Computed values

Formula & Case & Theory & Remark & Transition level above valence band of orthorhombic HfO2 (+1/0) [eV] & Transition level above valence band of orthorhombic HfO2 (0/-1) [eV] \\
\hline
an O vacancy with added H near the interface of orthorhombic HfO2(100) on amorphous SiO2 & 0.7 Å into the orthorhombic HfO2 from interface 1 & r2SCAN & one site in one model; a metastable level in HSE06; the same calculation in HSE06 missed its lab check & 4.78 & 4.69 \\